Computed values

[DFT-r2SCAN] low-density amorphous InGaZnO4 (5.53 g/cm³), In atom (bonded to 5 O and 1 H; to 5 O without the defect; 1.92 Å from the defect) at an O vacancy holding one H (charge +1; as H on metal; the missing O was bonded to 2 In and 1 Ga; nearest metals Ga at 2.0 Å, In at 2.1 Å, In at 2.7 Å, Ga at 3.0 Å and Zn at 3.3 Å) (remark: such values missed their lab check, which had only other elements; a learned potential made the glass): ¹¹⁵In C_Q = 195 MHz, η (EFG) = 0.86